DFT results

When orthorhombic Fe3O6Ti (space group Pna21, orthorhombic) is calculated with r²SCAN+U, the net moment is 0.00 μB per atom.

When rhombohedral N3TiW (space group R32, rhombohedral) is calculated with DFT (r2SCAN), the net moment is 0.00 μB per atom.

We ran DFT (r2SCAN) on tetragonal Sc4Si (space group I4/m, tetragonal) and found that its net moment is 0.00 μB per atom.

When monoclinic BaMgMoO5 (space group P21/c, monoclinic) is calculated with DFT (r2SCAN), the net moment is 0.00 μB per atom.

When monoclinic In3N2Sr2 (space group P21/m, monoclinic) is calculated with DFT (r2SCAN), the net moment is 0.00 μB per atom.

We ran DFT (r2SCAN) on Ca3NbO5 (space group P21/c) and found that its net moment is 0.11 μB per atom.

We ran DFT (r2SCAN) on orthorhombic BBe2C2Na (space group Pnma, orthorhombic) and found that its net moment is 0.00 μB per atom.

We ran DFT (r2SCAN) on tetragonal GeO6Zr2 (space group P42/nmc, tetragonal) and found that its net moment is 0.00 μB per atom.

We ran r²SCAN+rVV10 on monoclinic Al2Te5Ti (space group C2/m, monoclinic) (remark: the magnetic order is undecided) and found that its net moment is 0.00 μB per atom.

When monoclinic Se5V3 (space group C2/c, monoclinic) is calculated with r²SCAN+rVV10, the net moment is 0.62 μB per atom.

We ran DFT (PBEsol) on hexagonal Fe3SiTi2 (space group P63/mmc, hexagonal) and found that its net moment is 0.59 μB per atom.

When monoclinic As3CrFe3 (space group C2/m, monoclinic) is calculated with r²SCAN+rVV10 (remark: the magnetic order is undecided), the net moment is 0.10 μB per atom.